First-principles data

1. TiMo7 in P4/mmm, -1% biaxial strain in the (001) plane: DFT-PBEsol electronic DOS in a window of about ±0.2 eV centered on the Fermi energy 0.494 states/eV per atom, E_strain 4.860 meV/atom, average of the two in-plane principal stresses (tension taken as positive) -5.297 GPa
2. TaNbSiC3 in P3m1: PBEsol+SOC electronic DOS in a window of about ±0.2 eV centered on the Fermi energy 0.491 states/eV per atom
3. WC-type niobium nitride in P-6m2, No. 187, sheared by +1.2% between the [11-20] and [0001] axes: DFT-PBEsol electronic DOS in a window of about ±0.2 eV centered on the Fermi energy 0.125 states/eV per atom, E_strain 1.120 meV/atom, shear stress 2.805 GPa
4. L12 CrPd3 in Pm-3m, +4.5% shear strain between [110] and [001]: r2SCAN+rVV10 (remark: not the ground state) electronic DOS in a window of about ±0.2 eV centered on the Fermi energy 1.316 states/eV per atom, average electron speed at the Fermi level 2.758 10⁵ m/s, spin polarisation of the electronic states near the Fermi level 49.52 %, maximum spin magnetic moment on a single atom 3.389 μ_B, E_strain 8.320 meV/atom, shear stress 4.136 GPa
5. Pt6SiGe3 in C2/m, +1.6% uniaxial strain along [100]: DFT-r2SCAN electronic DOS in a window of about ±0.2 eV centered on the Fermi energy 0.357 states/eV per atom, E_strain 1.815 meV/atom, tension-positive uniaxial stress 2.201 GPa
6. ordered Ba0.5Sr0.5Mg in P4/mmm, No. 123: DFT-r2SCAN electronic DOS in a window of about ±0.2 eV centered on the Fermi energy 0.885 states/eV per atom, average electron speed at the Fermi level 4.113 10⁵ m/s
7. Y2Ir6B in Fm-3m: HSEsol electronic DOS in a window of about ±0.2 eV centered on the Fermi energy 0.330 states/eV per atom
8. SnGe2Si2 in R3m: optB86b-vdW electronic DOS in a window of about ±0.2 eV centered on the Fermi energy 0.026 states/eV per atom
9. Ba2CuAl7 in P-4m2, No. 115: DFT (LDA) (remark: doubtful) electronic DOS in a window of about ±0.2 eV centered on the Fermi energy 0.365 states/eV per atom
10. Zr2MoC in P-6m2: r2SCAN+SOC electronic DOS in a window of about ±0.2 eV centered on the Fermi energy 0.905 states/eV per atom
11. Heusler ZrPd2Al in Fm-3m, +1% biaxial strain in the (001) plane: PBEsol+SOC electronic DOS in a window of about ±0.2 eV centered on the Fermi energy 0.689 states/eV per atom, average electron speed at the Fermi level 3.889 10⁵ m/s
12. titanium ditelluride in P63mc, No. 186, ε_biax = +4.5% in the (0001) plane, all other strains zero: r2SCAN+D3(BJ) electronic DOS in a window of about ±0.2 eV centered on the Fermi energy 0.475 states/eV per atom, E_strain 29.78 meV/atom, average of the two in-plane principal stresses (tension taken as positive) 3.668 GPa